We ran DFT-r2SCAN on lanthanum replacing calcium ($\mathrm{La_{Ca}}$) in calcium difluoride [No. 225] (remark: the spin is unsure; this charge state isn't settled) and found that its m$_{loc}$(La), q = 0, PAW-sphere projection is 0.29 μB.